First-principles data

crystal; symmetry; theory; number of electrons in occupied 3d states per Ti atom; VBM-referenced center of mass of the occupied Ti 3d partial DOS [eV]; number of electrons in occupied 4s states per As atom; VBM-referenced center of mass of the occupied As 4s partial DOS [eV]; number of electrons in occupied 4p states per As atom; VBM-referenced center of mass of the occupied As 4p partial DOS [eV]
orthorhombic TiFr2As2; Ibam; r2SCAN+rVV10; 2.7; -1.85; 1.7; -10.09; 4.2; -1.83